cubic Al2Ge2O7 (Fd-3m) was studied in LDA (remark: doubtful: it includes the strain energy of another functional's geometry), where its formation energy equals -2.4 eV/atom. Within TM, monoclinic Hg6Cd2Se3STe4 (Pm) (remark: doubtful: it includes the strain energy of another functional's geometry) is found to have a formation energy of -0.2 eV/atom. Within r2SCAN+D3(BJ)+SOC, monoclinic Rh2As2TeSe (P21) is found to have a formation energy of -0.6 eV/atom. rhombohedral Al2NP (R3m) was studied in MACE-MPA-0 (machine-learned potential), where its formation energy equals -0.8 eV/atom.